Calculations on CdHg3Se8Zn4 (P3m1) with DFT-PBEsol yield an energy of formation of -0.45 eV/atom.

Calculations on TaRh (Pmma) with AM05 yield a density of states within about 0.2 eV of the Fermi level of 0.928 states/eV per atom and a mean Fermi velocity of 4.210 10⁵ m/s.

Calculations on Au2HgSSiTe3 (Cm) with SevenNet-0 (machine-learned potential) yield a shear modulus (Hill average) of 3.65 GPa, a Young's modulus (Hill average) of 10.36 GPa, a Poisson's ratio (Hill average) of 0.419, a longitudinal speed of sound in a polycrystal of 1.880 km/s, a transverse speed of sound in a polycrystal of 0.703 km/s and an elastic Debye temperature of 77.19 K.

With TASK, we obtain for BiLuO3 (R3c) (remark: doubtful) a hole mass (harmonic mean over directions) of 2.179 m_e.

With DFT-HSE06, we obtain for FPoTl3 (Pm-3m) an energy of formation of -0.83 eV/atom.

With DFT-PBEsol, we obtain for AgScSe4Zr (Imma) an energy of formation of -1.20 eV/atom.

Calculations on C26H28N4O2 (P21/c) with r2SCAN+D3(BJ) yield a lowest optical phonon at the zone centre (negative if imaginary) of 32.99 cm⁻¹.

Calculations on CaGaSn (P63/mmc) with DFT-r2SCAN (remark: doubtful) yield a density of states within about 0.4 eV of the Fermi level of 0.145 states/eV per atom.

With rSCAN, we obtain for LiNa2Se4V (I-42m) (remark: doubtful: it includes the strain energy of another functional's geometry) an energy of formation of -1.02 eV/atom.

With rev-vdW-DF2, we obtain for CoPt5Si3 (I-4m2) a density of states within about 0.2 eV of the Fermi level of 0.225 states/eV per atom.

With DFT-r2SCAN, we obtain for MgCd2Zn2O5 (Cm) an energy of formation of -1.67 eV/atom.

With PET-OMAD-S (machine-learned potential), we obtain for B6Bi (R-3m) a shear modulus (Hill average) of 113.3 GPa, a Young's modulus (Hill average) of 272.3 GPa, an elastic constant C11 of 330.9 GPa, an elastic constant C12 of 125.8 GPa, an elastic constant C13 of 38.55 GPa and an elastic constant C33 of 313.6 GPa.